Q: What does r2SCAN give for the (001) surface of CdHf2N3 (Pnma)?
A: The surface energy σ is 0.83 J/m².

Task: estimate the r2SCAN result for the (1 1 3) face of Pd-Pt-Bi compound Pd15PtBi4 (No. 123).
Answer: surface energy σ 1.16 J/m²

Q: What does a fit to the RPA's screening (on r2SCAN's bands) give for the rubidium silver telluride RbAg3Te2 (No. 12)?
A: The reciprocal screening length is 1.21 Å⁻¹.

Task: estimate the r2SCAN result for MgNiSi3 (Cmmm).
Answer: V/N 15.3 Å³ per atom

Q: What does the study of a defect (r2SCAN, against HSE06's band edges, with one trapped carrier's self-interaction removed) give for interstitial Li in ZnCN2 (I-42d)?
A: The defect formation enthalpy at mid-gap E_F under the growth conditions most favourable to the defect is 0.69 eV and the energy to form the interstitial from its elemental reservoir at a mid-gap Fermi level is -0.92 eV.

Q: What does r2SCAN+rVV10 give for the sodium samarium chloride Na3SmCl6 (No. 146)?
A: The V/N is 25.9 Å³ per atom.

Task: estimate the PBEsol result for Ba2PrSbO6 (No. 148).
Answer: E_g (PBEsol, f bands excluded, Hubbard-I valence) 3.9 eV

Q: What does r2SCAN give for the (10-14) surface of ScMoN2 (R-3m)?
A: The surface energy σ is 1.01 J/m².